Simulation summary

r2SCAN predicts that O6Sr2TeZn (No. 225) has a net magnetic moment μ of 0.00 μ_B/atom.